First-principles data

Q: What does HSE06 give for Bi on the Zr site (site 1 of 2) in Hf3Zr4TaN8 (hafnium zirconium tantalum nitride) in #166 (sublattice concentration 1/8)?
A: The substitution energy E_sub is 7.5 eV.

Task: estimate the r2SCAN+SOC result for Sc on the Sr site (14-fold site) in intermetallic Ba2Sr3InGa5 in #187 (sublattice concentration 1/12) (remark: doubtful: it includes the strain energy of another functional's geometry).
Answer: substitution energy E_sub 0.7 eV

Q: What does PBEsol give for Co on the Ru site in LiLa2RuO6 (lithium lanthanum ruthenium oxide) in #12 (sublattice concentration 1/4) (remark: not the ground state)?
A: The substitution energy E_sub is 0.5 eV.

Q: What does r2SCAN give for Li on the Pd site (5-fold site) in LaPd2SbP in #67 (sublattice concentration 1/12)?
A: The substitution energy E_sub is 0.6 eV.

Task: estimate the SevenNet-0 (machine-learned potential) result for Cu on the Ni site in trinickel carbide in #182 (sublattice concentration 1/18).
Answer: substitution energy E_sub 0.6 eV

Task: estimate the HSE06 result for Fe substituting for Ta in rock-salt TaC in Fm-3m (1 in 16) (remark: doubtful).
Answer: substitution energy E_sub 3.1 eV

Q: What does PET-OMat-S (machine-learned potential) give for Hg substituting for Zn (site 2 of 2) in beta-ZnP2 in P21/c (1 in 16)?
A: The substitution energy E_sub is 1.0 eV.

Q: What does optB88-vdW give for Rb on the Ba site in BaSrBiSbO6 in #146 (sublattice concentration 1/4) (remark: doubtful: it includes the strain energy of another functional's geometry)?
A: The substitution energy E_sub is 3.9 eV.

Q: What does SevenNet-l3i5 (machine-learned potential) give for Zn on the S site in beta-gallium monosulfide (sublattice concentration 1/16) (remark: doubtful: it includes the strain energy of another functional's geometry)?
A: The substitution energy E_sub is 2.5 eV.

Q: What does HSE06 give for Si on the Al site (next to 2 As and 2 P) in Ga3Al4P2As5 in #119 (sublattice concentration 1/8) (remark: doubtful: it includes the strain energy of another functional's geometry)?
A: The substitution energy E_sub is 2.2 eV.

Q: What does PET-OMat-S (machine-learned potential) give for Au substituting for Ag (6-fold site) in Ag5Se4 in I4/m (1 in 15)?
A: The substitution energy E_sub is 0.1 eV.

Task: estimate the optPBE-vdW result for Cd on the Ag site (site 3 of 3) in intermetallic Ag3Cu in #129 (sublattice concentration 1/24) (remark: doubtful: it includes the strain energy of another functional's geometry).
Answer: substitution energy E_sub -0.2 eV

Q: What does LDA give for I on the Te site (site 3 of 4) in Hg2Zn3SeTe4 in #8 (sublattice concentration 1/12) (remark: doubtful: it includes the strain energy of another functional's geometry)?
A: The substitution energy E_sub is 0.6 eV.

Task: estimate the r2SCAN+rVV10 result for Al on the As site in Y8ZnAs3Te4 in #166 (sublattice concentration 1/6).
Answer: substitution energy E_sub 3.6 eV

Q: What does BEEF-vdW give for Zn on the Cu site in intermetallic RuCu3Al8 in #221 (sublattice concentration 1/6)?
A: The substitution energy E_sub is 0.5 eV.

Q: What does PBEsol give for Zn on the Pt site in intermetallic La2ScPt2 in #127 (sublattice concentration 1/12)?
A: The substitution energy E_sub is 1.9 eV.